Computed values

When rhombohedral Sb2Te3 (No. 166) (tetradymite structure, uniaxial tension along [0001], other stresses relaxed) is calculated with optB88-vdW (remark: not checked against measurements), the engineering tensile strain at peak stress is 10.8 %.